We ran r2SCAN+U+rVV10 on triclinic Br8 Cu2 Mo1 Rb1 in P-1 and found that its CBM effective mass is 5.60 m_0.
We ran r2SCAN+U+rVV10 on monoclinic tripotassium hexachloromolybdate in P2_1/c and found that its CBM effective mass is 8.70 m_0.
We ran r2SCAN+rVV10 on monoclinic Rb1 S4 Sr1 Ta1 in P2_1/m and found that its CBM effective mass is 1.30 m_0.
When orthorhombic Ca1 Ga4 Se7 in Pmn2_1 is calculated with r2SCAN+rVV10, the CBM effective mass is 0.30 m_0.
We ran r2SCAN+rVV10 on rhombohedral Cl6 Cu2 Sn1 in R3 and found that its CBM effective mass is 0.57 m_0.
When orthorhombic Cu1 Rb1 Te3 Th1 in Cmcm is calculated with r2SCAN+rVV10, the CBM effective mass is 0.79 m_0.
We ran r²SCAN on cubic Ir1 Sn1 V1 in F-43m and found that its CBM effective mass is 0.51 m_0.
We ran r²SCAN on monoclinic Na1 O8 P3 in C2/m and found that its CBM effective mass is 0.78 m_0.
We ran r²SCAN on tetragonal Al1 Ge1 Re1 in I4mm and found that its CBM effective mass is 0.39 m_0.
When LiAlO2 in P41212 is calculated with r²SCAN, the CBM effective mass is 0.50 m_0.
When monoclinic Np1 Rb2 Sn1 Te4 in P2/m is calculated with r2SCAN+rVV10, the CBM effective mass is 3.90 m_0.
We ran r²SCAN on FeRuTe4 in P2/m and found that its CBM effective mass is 1.40 m_0.
When LaTaON2 in Pmc21 is calculated with r²SCAN, the CBM effective mass is 0.61 m_0.
We ran r2SCAN+U on rhombohedral Bi2 Fe1 Na1 O6 in R3 and found that its CBM effective mass is 0.59 m_0.
We ran r2SCAN+U+rVV10 on triclinic Br6 Na2 Ti1 Tl1 in P1 and found that its CBM effective mass is 7.50 m_0.
We ran r2SCAN+rVV10 on monoclinic Dy1 K2 S4 Tb1 in P2/m and found that its CBM effective mass is 0.55 m_0.
When RbYHgS3 in Cmcm is calculated with r2SCAN+rVV10, the CBM effective mass is 0.37 m_0.
When cubic Bi1 Ir1 Zr1 in F-43m is calculated with r²SCAN, the CBM effective mass is 0.11 m_0.
When monoclinic Cu1 Ho1 O8 W2 in P2/c is calculated with r²SCAN, the CBM effective mass is 3.20 m_0.
When cubic Ac2 Al1 Ga1 O6 in Fm-3m is calculated with r²SCAN, the CBM effective mass is 0.46 m_0.
When C7H6ClNO3S in P21/c is calculated with r2SCAN+rVV10, the CBM effective mass is 7.50 m_0.
We ran r2SCAN+U on tetragonal Cl2 F2 Mn1 Rb2 in I4/mmm and found that its CBM effective mass is 0.48 m_0.
When monoclinic Cs2 S1 Se2 Sn2 in C2/m is calculated with r2SCAN+rVV10, the CBM effective mass is 1.70 m_0.
When orthorhombic Al1 Sb1 Se3 in Cmc2_1 is calculated with r2SCAN+rVV10, the CBM effective mass is 0.97 m_0.
We ran r2SCAN+U on monoclinic Ba3 O9 Pa1 V2 in Cm and found that its CBM effective mass is 8.20 m_0.
We ran r²SCAN on KAlGe2O6 in C2/c and found that its CBM effective mass is 0.45 m_0.
We ran r²SCAN on monoclinic O3 P1 Y3 in C2/m and found that its CBM effective mass is 1.90 m_0.
When BaAgP in Cmcm is calculated with r2SCAN+rVV10, the CBM effective mass is 0.18 m_0.
We ran r2SCAN+rVV10 on Ba2ZnSe3 in Pnma and found that its CBM effective mass is 0.47 m_0.
We ran r²SCAN on rhombohedral Ca1 F6 Ir1 in R-3 and found that its CBM effective mass is 14.00 m_0.
When monoclinic Bi2 Se4 Zn1 in C2/m is calculated with r2SCAN+rVV10, the CBM effective mass is 0.27 m_0.
We ran r2SCAN+rVV10 on triclinic C6H12N2O7Te in P-1 and found that its CBM effective mass is 1.90 m_0.